Mo6TlB6 (P-4m2) by r²SCAN -> bulk modulus 194 GPa
AgMg2ZnGaTe5 (C2221) by r2SCAN+rVV10 -> bulk modulus 45 GPa